## a-InGaZnO₄ obtained at a quenching rate of 270 K ps⁻¹, O atom (of a hydroxyl; neighbours Zn at 2.01 Å (which has 4 O), Zn at 2.06 Å (4 O), In at 2.34 Å (6 O); H at 0.968 Å; 0.97 Å from the defect) at interstitial H (charge -1; as a hydroxyl; nearest metals Zn at 2.6 Å, Zn at 2.7 Å, Zn at 2.8 Å, In at 2.9 Å and In at 3.3 Å)
HSE06 ΔSCF on r²SCAN geometries results
remark: a learned potential made the glass; metals trap two of the electrons, and in HSE06 such forms are almost never as stable as charge +1; includes a lasting rearrangement of the glass; without the cell's charged background, about 0.2 eV higher per unit of positive charge
O 1s BE shift vs. mean O BE of the defect-free film: 1.45 eV

## amorphous In-Ga-Zn oxide (In:Ga:Zn = 2:1:2), O atom (neighbours Ga at 1.87 Å (which has 5 O), Zn at 1.97 Å (4 O), In at 2.23 Å (5 O), In at 2.31 Å (6 O); 2.96 Å from the defect) at an O vacancy (charge 0; the missing O was bonded to 2 In and 2 Zn; nearest metals Zn at 1.6 Å, Zn at 1.7 Å, In at 1.9 Å, In at 2.6 Å and Ga at 3.4 Å)
r²SCAN ΔSCF results
remark: not checked against measurements; a learned potential made the glass
O 1s BE shift vs. mean O BE of the defect-free film: 0.01 eV

## SiO₂ (amorphous, 4.1 surface OH per nm²), O atom (in C4H11O3Si; bonded to C and Si; accepting an H bond from O) of the adsorbed product of the step O-Si(OEt)3* + H2O → O-Si(OH)(OEt)2* + EtOH (earlier: Si(OEt)4 binds at O-H and loses OEt as EtOH), coverage 0.69 per nm²
PBEsol ΔSCF on r²SCAN+rVV10 geometries results
remark: not checked against measurements; one small patch, and a learned potential made the glass; the surface is metastable, as it has a lower form; the product may have lower forms
O 1s core-level shift relative to O bonded to C and Si in gas-phase TEOS: 0.50 eV